Calculated properties

DFT (LDA) predicts that AsTaO4 (space group Cmmm) (at 4.5 GPa) has a mean electron mass of 0.28 electron masses.

PW91 gives BeCo (space group Pm-3m) (remark: doubtful) a spin polarisation near the Fermi level of -44.34 %.

PET-MAD-S 1.6 (machine-learned potential) gives Pb2HfNbO6 (space group P4/mmm) (-1.5% biaxial strain parallel to (001)) a volume of 13.4 Å³ per atom.

DFT-PBEsol gives Ga2NP (space group Pm) (-2% biaxial strain parallel to (100)) a lattice constant a of 6.171 Å, a lattice constant b of 3.435 Å, a lattice constant c of 11.36 Å, a density of 5.086 g/cm³, a mean distance to the nearest neighbour of 2.058 Å and a shortest distance from N to its first shell of neighbours of 1.929 Å.